formula	system	theory	remark	result
oxygen-vacancy–sulfur complex near the interface of an amorphous Al$_{2}$O$_{3}$ film on amorphous In$_{3}$GaZn$_{2}$O$_{8}$	0.4 Å deep in a-In$_{3}$GaZn$_{2}$O$_{8}$, measured from interface 1	HISS	one site in one model; shallow levels aren't counted; the passivant doesn't stay bonded at the defect; includes a wider rearrangement of the stack; a more oxidized form may be more stable; its depth differs with its charge	stable charge state q at E$_{F}$ = E$_{V}$ (amorphous In$_{3}$GaZn$_{2}$O$_{8}$) 6 e
O interstitial near the amorphous HfO$_{2}$/amorphous In$_{3}$GaZn$_{2}$O$_{8}$ interface	site in a-In$_{3}$GaZn$_{2}$O$_{8}$ at 5.4 Å from interface no. 2, bound to 2 O in the +2 state and to 2 In plus 1 Zn in the -2 state	TASK	one site in one model; shallow levels aren't counted; includes a wider rearrangement of the stack; the defect moves or rebonds away from this site; its depth differs with its charge	stable charge state q at E$_{F}$ = E$_{V}$ (amorphous In$_{3}$GaZn$_{2}$O$_{8}$) 0.00 e; stable charge state at the CBM of amorphous In$_{3}$GaZn$_{2}$O$_{8}$ -2 e